Task: estimate the r2SCAN+rVV10 result for amorphous Hf oxynitride with 48% N (remark: a learned potential made the glass; this method failed its lab check; its conductivities tend to be low).
Answer: Allen-Feldman thermal conductivity (100 K) 0.427 W/(m K), Allen-Feldman thermal conductivity (150 K) 0.577 W/(m K), Allen-Feldman thermal conductivity (200 K) 0.694 W/(m K), Allen-Feldman thermal conductivity (250 K) 0.781 W/(m K), Allen-Feldman thermal conductivity (400 K) 0.924 W/(m K) and Allen-Feldman thermal conductivity (500 K) 0.969 W/(m K)

Q: What does r2SCAN+rVV10 give for a-Ta2O5–Al2O3–GeO2 (51.7 mol% Ta2O5, 20.7 mol% Al2O3, 27.6 mol% GeO2) (remark: a learned potential made the glass; this method failed its lab check; its conductivities tend to be low)?
A: The Allen-Feldman thermal conductivity at 300 K is 0.701 W/(m K) and the thermal diffusivity at 300 K is 0.316 mm²/s.

Task: estimate the r2SCAN+rVV10 result for a-Ta2O5–HfO2–TiO2–GeO2 (18.3 mol% Ta2O5, 33.1 mol% HfO2, 24.9 mol% TiO2, 23.7 mol% GeO2) (remark: a learned potential made the glass; this method failed its lab check; its conductivities tend to be low).
Answer: Allen-Feldman thermal conductivity (600 K) 0.839 W/(m K)

Task: estimate the r2SCAN+rVV10 result for a-Ga18As6Te76 (at.%) (remark: a learned potential made the glass).
Answer: density 5.49 g/cm³